First-principles data

Formula  Case  Theory  Remark  Result
gas-phase reaction CdMe2 + NH3 → CdMe(NH2) + CH4  -  ωB97M-V//PBE0-D3(BJ)  not checked against measurements; a structure keeps a stray imaginary mode; the barrier from the reactants' complex may be much higher  enthalpy of activation, ΔH‡, at T = 298 K for a single step, with separated reactants as the zero of enthalpy 121.5 kJ mol⁻¹; Δ‡G (one step, 298 K, 1 bar, from separated reactants) 157 kJ mol⁻¹; Δ‡G (one step, 500 K, 1 bar, from separated reactants) 182 kJ mol⁻¹; Δ‡G (one step, 700 K, 1 bar, from separated reactants) 207 kJ mol⁻¹
amorphous InGaZnO4  O atom (bonded to 1 In and 3 Zn; 2.63 Å from the defect) at interstitial H (charge -1; as H on metal; nearest metals In at 1.9 Å, Zn at 2.1 Å, Ga at 2.1 Å, Zn at 2.3 Å and In at 3.1 Å)  LAK on r2SCAN geometries  such values missed their lab check; a learned potential made the glass; usually not the lowest form at this charge  ¹⁷O quadrupolar coupling constant C_Q -2.30 MHz
gas-phase reaction CH3CH2OH + cyclo[OSiH2OSiH2OSiH2] → CH3CH2OSiH2OSiH2OSiH2OH  second reactant: a molecular model of a siloxane ring of three Si; surface modeled: silica  r2SCAN-D4//ωB97X-D3(BJ)  not checked against measurements  enthalpy of activation at 298 K (singlet pathway, from separated reactants) 72.1 kJ mol⁻¹
gas-phase reaction SnH3(CF3) → SnH2 + CHF3  -  PBE0-D3(BJ)  not checked against measurements  ΔH‡ (298 K), one step 218.8 kJ mol⁻¹; single-step entropy of activation, ΔS‡, at 298 K and 1 bar 11 J/(mol K)